pristine am-Al2O3 surface, surface Al atom (bonded to 5 O; 2.4 Å below the adsorbate-free surface's top heavy atom) beside reacted acetylacetone (enol) (split into C5H7O2 (on Al) and H (on O)), coverage = 0.90/nm2 by PBEsol ΔSCF on r2SCAN+rVV10 geometries (remark: one small patch, and a learned potential made the glass; its calibration, in a metal, may not carry over; other products may be lower) -> Al 2p3/2 BE (vs. E_vac of the adsorbate-free surface, one-point calibration to experiment) 79.81 eV